r²SCAN predicts that Co2Cu2NiAg (Amm2) (1 + 1 superlattice) (remark: doubtful: it relaxed to a cell whose proportions differ from the given one's by over 8%) has an E<sub>f</sub> of 0.25 eV/atom. PET-OMat-S (machine-learned potential) gives InGa<sub>3</sub>PNAs<sub>2</sub> (Pmm2, no. 25) ((1,1) superlattice) a G<sub>H</sub> of 28.16 GPa, an E<sub>VRH</sub> of 74.78 GPa, a frequency of the highest optical mode at Γ in the computed cell of 413.3 cm^-1, a VRH Poisson's ratio of 0.328, a Vickers hardness (empirical model) of 4.252 GPa and a polycrystalline longitudinal sound velocity of 4.605 km/s. r²SCAN gives the La-Co-In-Bi compound LaCoIn<sub>2</sub>Bi (P4/mmm, no. 123) a lattice parameter a of 5.006 Å, a length of lattice vector c of 5.116 Å, a density of 8.244 g cm⁻³, a mean nearest-neighbour distance of 2.721 Å and a mean In–neighbor distance (2 nearest neighbors) of 2.503 Å. r²SCAN gives the Y-Co-Ru-Ni compound Y<sub>2</sub>Co<sub>3</sub>Ru<sub>3</sub>Ni<sub>4</sub> (P6/mmm, no. 191) ((1,1) superlattice) a near-Fermi-level density of states (DOS, window half-width ≈ 0.4 eV) of 0.953 states/eV per atom, a spin polarization around the Fermi energy of -46.80 % and a maximum atom-resolved spin moment of 1.840 μB. vdW-DF-C09 gives Lu2NiIrAl4 (Amm2) (1 + 1 superlattice) a computed energy gap of 0.00 eV. GGA-PBEsol predicts that Ti2Fe4AlGa (Pmma) (2 + 2 superlattice) has a near-Fermi-level density of states (DOS, window half-width ≈ 0.4 eV) of 1.107 states/eV per atom and a maximum atom-resolved spin moment of 0.418 μB. SevenNet-l3i5 (machine-learned potential) predicts that Co2DyBC (#107) has a cell volume per atom of 11.6 Å^3/atom. PBEsol+DMFT gives Pd3Sc2Sm (#123) a maximum dynamically screened moment of a d shell in the paramagnetic state of 0.000 μB, a largest instantaneous d-shell magnetic moment of 0.751 μB and a quasiparticle mass enhancement factor m*/m<sub>b</sub> of 1.005.